DFT results

Crystal, Space group, System, Method, Theoretical band gap [eV]
MgHfCuZn(110) surface, "F-43m, #216", 4.5 Å thick, GGA-PBEsol, 0.00
AgHS(110) surface, "Ama2, #40", 4.3 Å thick, HSE, 3.90
InGa2TeSe2, "Cm, #8", "nanosheet, layer count 2", PBE0@PBE, 2.37
Ga3BN2P2(11-20) surface, "P3m1, #156", 8.3 Å thick, HSE, 1.57
Ti3TaW4(100) surface, "Cmm2, #35", 4.7 Å thick, r²SCAN, 0.00
Ni4Cu(110) surface, "I4/m, #87", 11.7 Å thick, HSE12s, 0.00
Bi2Sb2S2TeSe3, "Cm, #8", -, rev-vdW-DF2, 0.45
V2Fe(10-10) surface, "P-3m1, #164", 14.0 Å thick, BEEF-vdW, 0.00
V3W2Al, P4/mmm, -, HSE, 0.00
Ca6AuZn5, Cmmm, "(010) surface, 15.3 Å film", HSE, 0.00
LaY3Hf3, "Amm2, #38", -, GGA-PBEsol, 0.00
V3Cr5(110) surface, "P4/mmm, #123", 4.0 Å thick, HISS, 0.00
LaHf2Ir2(100) surface, "I4/mmm, #139", 4.5 Å thick, r²SCAN, 0.00
AgCu2Al2(100) surface, "P4/mbm, #127", 7.1 Å thick, HSE, 0.00
Cs2Ga3(101) surface, "I4/mmm, #139", 11.6 Å thick, BEEF-vdW, 0.00
Sr2NH, P-3m1, -, TPSS, 1.84
Sr2AgO2Br(11-20) surface, "R-3m, #166", 6.0 Å thick, WC, 2.15
Pd8InGa2(001) surface, "Immm, #71", 12.1 Å thick, GGA-PBEsol, 0.00
SrRhIrGe2, "F222, #22", -, GGA-PBEsol, 0.00
Ta4Al5(100) surface, "I4/mmm, #139", 8.8 Å thick, r²SCAN+SOC, 0.00
MnFe4Ni5(110) surface, "P4/m, #83", 11.7 Å thick, HSE, 0.00
Cd3HgSeTe3(010) surface, "Cm, #8", 4.5 Å thick, HSE, 2.48
LiPbTeF, "P4/nmm, #129", -, HSE, 1.76
Sc3PdO, -, "(100) surface slab, ≈9-Å-thick layer with the outermost Sc substituted by Lu, indices in the ordered crystal's lattice basis", HSE, 0.00